Simulation summary

## an O vacancy with added H near the interface of amorphous HfO2 on amorphous SiO2, 5.5 Å into the amorphous SiO2 from interface 1
HSE06 results
remark: one site in one model; shallow levels aren't counted; the passivant doesn't stay bonded at the defect; its depth differs with its charge
stable charge state q at EF = EV (amorphous HfO2): 3 e
stable charge state at the CBM of amorphous HfO2: -1 e